Q: What does r2SCAN meta-GGA give for Co_Ru in SrRu2SiP (I4mm) (substituted fraction x = 1/10)?
A: The density of states within about 0.4 eV of the Fermi level is 0.393 states/eV per atom.

Task: estimate the r2SCAN meta-GGA result for neutral V_Yb in C15 YbCo2 (supercell of 24 atoms) (remark: 4f moments left out).
Answer: density of states within about 0.4 eV of the Fermi level 0.857 states/eV per atom, spin polarisation near the Fermi level -70.30 %, net spin moment of the cell 23.38 μB and largest spin moment on one atom 1.778 μB